First-principles data

formula  space group  system  theory  remark  result
SrAg2Se2  P-3m1  -  PBEsol  -  elastic constant C13 39.47 GPa; elastic constant C33 86.27 GPa; elastic constant C44 10.12 GPa; Poisson's ratio (Hill average) 0.364; longitudinal speed of sound in a polycrystal 3.519 km/s; transverse speed of sound in a polycrystal 1.628 km/s
Ti3Sn  Pm-3m  -0.8% biaxial strain in the (001) plane  HSE06  -  density of states within about 0.2 eV of the Fermi level 0.761 states/eV per atom; mean Fermi velocity 2.597 10⁵ m/s; energy relative to the unstrained cell 0.438 meV/atom; mean in-plane stress, positive in tension -0.730 GPa
Nb2CrCN2  Immm  +1.5% biaxial strain in the (010) plane  r2SCAN  -  lattice constant a 3.133 Å; lattice constant b 4.303 Å; lattice constant c 9.467 Å; density 7.230 g/cm³; mean distance to the nearest neighbour 2.152 Å; shortest distance from Nb to its first shell of neighbours 2.152 Å
Cs2AcLaTeS3  Pm  -  PBEsol  -  hole mass (harmonic mean over directions) 0.614 m_e; shear modulus (Hill average) 18.08 GPa; Young's modulus (Hill average) 45.83 GPa; Poisson's ratio (Hill average) 0.268; longitudinal speed of sound in a polycrystal 3.360 km/s
YLa2Al  P4mm  -  HSE06  -  calculated band gap 0.00 eV
isoferroplatinum (Pt3Fe)  -  +3% uniaxial strain along [110], other dimensions held  MACE-MPA-0 (machine-learned potential)  not the ground state  energy relative to the unstrained cell 14.45 meV/atom; uniaxial stress, positive in tension 9.662 GPa
Hg2Zn2SeTe3  P-4m2  -  BEEF-vdW  -  formation energy -0.28 eV/atom
AsTe2  C2/m  -  r2SCAN  -  lowest optical phonon at the zone centre (negative if imaginary) 37.44 cm⁻¹
FeLa2LiO6  R-3  -  PBEsol+SOC  not the ground state  net magnetic moment 0.30 μB/atom
VPd2Ni  P4/mmm  -  PBEsol  without LO-TO splitting  highest zone-center phonon frequency 269 cm-1
WMoY2O8  C2  -  r2SCAN  doubtful: two programs disagree under PBEsol  spin polarisation near the Fermi level 42.45 %; largest spin moment on one atom 1.067 μB
ZnSrBaB2O6  Cm  -  PBEsol  -  static dielectric constant 14.6